Simulation summary

r2SCAN+rVV10 gives TaGaSeCl4 (C2) (-2% uniaxial strain along [100]) (remark: without LO-TO splitting) a highest Γ-point phonon frequency of 363 cm⁻¹.

N12 predicts that ScBiSe (P4/nmm) has a mean atomic volume of 24.2 Å3/atom.

HSE06 gives Ir2Cu2Ni (C2/m) a net magnetic moment μ of 0.15 μB per atom.

PBEsol+DMFT predicts that FeCo2PtN (P4/mmm) has a largest paramagnetic-state d-shell local moment at long times of 2.458 Bohr magnetons and a largest instantaneous d-electron local moment of 2.737 Bohr magnetons.

PET-MAD-S 1.6 (machine-learned potential) predicts that YScCTe (P63mc) (remark: without LO-TO splitting) has a highest Γ-point phonon frequency of 493 cm⁻¹.

HSE06 predicts that VAu5 (P4/mmm) (remark: not the ground state; doubtful) has a calculated energy band gap of 0.00 eV.

HSE06 predicts that IrPdO4 (Cmmm) has a bulk modulus K of 265 GPa.

PBEsol predicts that SrBa3S4 (Cmmm) has an E_f of -2.14 eV per atom.

EAM (force field) predicts that Ni3Al (Fm-3m) (remark: without LO-TO splitting) has a highest Γ-point phonon frequency of 353 cm⁻¹.

rSCAN gives Sc2TiGeO7 (Cm) a calculated energy band gap of 4.63 eV.

r2SCAN-L predicts that Ba2AgN (R3m) has an electron band mass of 0.27 m₀.

HSE06+D3 predicts that Sn3S2Se4 (P-3m1) (+3% biaxial strain in the (0001) plane) has a lattice parameter a of 3.871 Å, a lattice constant c of 18.25 Å, a mass density of 5.160 g/cm³, a mean NN distance of 2.674 Å, a minimum first-shell distance around S of 2.625 Å and a maximum first-shell bond length around sulfur of 2.625 Å.

MS2 predicts that KCu2BiCl6 (R-3) (remark: doubtful: it includes the strain energy of another functional's geometry) has an E_f of -0.97 eV per atom.

DD-r2SCANH predicts that In2GaP3 (I-4m2) (-0.75% biaxial strain in the (001) plane) has a calculated minimum vertical band gap of 1.664 eV.

LDA gives Fe6AlGe (P4/mmm) an E_f of -0.15 eV per atom.

MACE-MPA-0+D3(BJ) (machine-learned potential) predicts that Cu8Se3O (F-43m) has an E_f of 0.17 eV per atom.

HSE06+D3(BJ) gives GeS2 (P21/c) (on the lattice of SiS2) a lowest ω_opt(Γ) (< 0 if imaginary) of 64.88 cm⁻¹.

PBEsol gives CsRbK2ZnSb2 (R3m) (in the CsRbK2ZnAs2 lattice) (remark: without LO-TO splitting) a highest Γ-point phonon frequency of 322 cm⁻¹.

OFR2 predicts that Ta2Mn3Si (R-3m) has a mean atomic volume of 13.0 Å3/atom.

HSE06 predicts that RuNiMgGa (F-43m) (remark: without LO-TO splitting) has a highest Γ-point phonon frequency of 338 cm⁻¹.

CHGNet 0.3.0 (machine-learned potential) gives Sn2MnO4 (P42/mbc) (remark: not the ground state; without LO-TO splitting) a highest Γ-point phonon frequency of 449 cm⁻¹.

PBEsol gives CuAgGeS2Te (Cm) an E_f of -0.21 eV per atom.

SevenNet-0 (machine-learned potential) predicts that Ti4AuZnC2 (P-6m2) has a bulk modulus K of 114 GPa.

AM05 gives Cd3STe2 (Imm2) (-3% biaxial strain in (001), no Poisson relaxation) a lowest ω_opt(Γ) (< 0 if imaginary) of 19.27 cm⁻¹.